Calculated properties

Al1 Au1 Cu4 (C2/m) | DFT-r2SCAN | worst-axis resistivity scaling figure of merit ρ_0 × λ: 8.52 ×10⁻¹⁶ Ω m²
CsBaRhF6 (F-43m) | DFT-HSE06 | calculated direct gap E_g^dir: 4.64 eV | calculated E_g^SOC: 4.54 eV
Cs1 H6 N2 Te1 (C2/c) | r²SCAN+rVV10 | unscreened intraband plasma energy: 2.48 eV | smallest principal Drude plasma energy ħω_p: 0.04 eV | ħω of the lowest plasmon: 1.90 eV | interband absorption edge: 2.69 eV | transparency bandwidth above the plasmon resonance: 0.79 eV | absorptance averaged over the solar spectrum in the opaque limit: 73 %
NbNiRu2 (P4/mmm) | DFT-r2SCAN | interband ε_2 at 0.5 eV: 70 | interband ε_2 at 0.75 eV: 46 | interband ε_2 at 1 eV: 43 | interband ε_2 at 1.25 eV: 46 | interband ε_2 at 1.5 eV: 39 | interband ε_2 at 2 eV: 46
pyrargyrite silver thioantimonite | DFT-r2SCAN | avg. Bader charge (Ag): 0.40 e | avg. Bader charge (Sb): 1.14 e | avg. Bader charge (S): -0.78 e
C18H26CuN4O4 (P-1) | r²SCAN+rVV10 | formation energy: -0.2 eV/atom
Mn1 Rh3 Ti4 (P4/mmm) | DFT-r2SCAN | stiffness matrix element C11: 325 GPa | stiffness matrix element C12: 118 GPa | stiffness matrix element C13: 177 GPa | stiffness matrix element C33: 254 GPa | stiffness matrix element C44: 63.0 GPa | stiffness matrix element C66: 61.6 GPa
In4 Ir1 S2 (C2/m) | r²SCAN+rVV10 | atomic volume: 24 Å^3/atom
Hf1 Ni4 Sb4 Ti2 (I4̄2m), 121Sb nuclear gamma resonance (NGR) spectrum | DFT-r2SCAN | site-averaged isomer shift δ_IS (rel. to InSb): 2.29 mm/s
Se4 Sn1 Sr1 Zn1 (Ama2) | r²SCAN+rVV10 | ratio of bulk to shear moduli (K/G): 1.85 | longitudinal elastic wave velocity (v_l): 3.56 km s⁻¹ | speed of sound (transverse waves): 2.00 km s⁻¹ | v_m: 2.22 km s⁻¹ | Debye characteristic temperature: 218 K | minimum phonon thermal conductivity: 0.46 W/(m K)
Pd1 Pt1 Te3 (R3̄) | r²SCAN+rVV10 | unscreened intraband plasma energy: 3.59 eV | smallest principal Drude plasma energy ħω_p: 3.44 eV | ħω of the lowest plasmon: 17.87 eV | LSPR quality factor −ε′/ε″ (λ = 633 nm): 0.09 | absorptance averaged over the solar spectrum in the opaque limit: 39 % | daylight transmittance of a 10 nm film: 24 %
Ag3 Cl2 F6 Pu1 (P1̄) | DFT-r2SCAN | formation energy: -2.1 eV/atom